DFT results

With r²SCAN, we obtain for Rb2LaAgI6 (space group P-3m1) a hole mass (harmonic mean over directions) of 1.230 m_e.

Calculations on Al2S2Se (space group Imm2) with LDA yield a hole mass (harmonic mean over directions) of 0.740 m_e.

Calculations on Sr4SbBr5 (space group C2/m) with r2SCAN+D3(BJ)-ATM yield a hole mass (harmonic mean over directions) of 0.618 m_e.

Calculations on K4AuICl2 (space group P2/m) with SOGGA yield a hole mass (harmonic mean over directions) of 1.426 m_e.

With r2SCAN+D3(BJ)-ATM, we obtain for Ba2ZnCd3O6 (space group C2) (remark: doubtful) a hole mass (harmonic mean over directions) of 1.048 m_e.

Calculations on ScInO3 (space group Pmn21) with rev-vdW-DF2 (remark: doubtful) yield a hole mass (harmonic mean over directions) of 1.857 m_e.

With mTASK, we obtain for ordered Sr0.75Ca0.25O2 (space group P2) (remark: doubtful) a hole mass (harmonic mean over directions) of 1.851 m_e.

With r2SCAN+D3(BJ), we obtain for Ca2CdWO6 (space group R3) (remark: doubtful) a hole mass (harmonic mean over directions) of 2.133 m_e.